Computed values

## Co diffusion along the Σ13 (510)[001] symmetric tilt grain boundary in fcc Cu
DFT-r2SCAN results
remark: this method missed its lab check
energy change on segregation from the lowest-energy site in bulk Cu (negative if energetically favourable): -0.12 eV